DFT results

formula	symmetry	system	method	result
CdAl₂O₄ (cadmium aluminate)	P2₁/m	-2% (001) biaxial strain	PBEsol	cell volume per atom 10 Å³ per atom
C12H12N2Te2	P-1	at 4 GPa	HSE06+D3(BJ)	calculated band gap 1.8 eV